Simulation summary

crystal; space group; functional; result
Cs2U2O7; C2/m, #12; r2SCAN+U; volume 20 Å^3/atom
MnVO3; Pnma, #62; r2SCAN+U; "maximum local moment m_max 4.10 Bohr magnetons; spontaneous magnetization 0.00 T; magnetic energy difference ΔE = E_other − E_FM (lowest-energy other order) -10 meV per magnetic atom"